Computed values

HSE06 on r2SCAN+rVV10 geometries gives perovskite-phase SrTiO<sub>3</sub> with Ca occupying 6 of the Sr sites and Hf occupying 6 of the Ti sites in 8 formula units (one SQS supercell, lattice and ions fully relaxed) (remark: not checked against measurements; the perovskite cell's tilts and polarity may come from its cation order) a relative energy ΔE referenced to 0.25 perovskite SrTiO<sub>3</sub> and 0.75 perovskite CaHfO<sub>3</sub> of 97.1 meV per formula unit.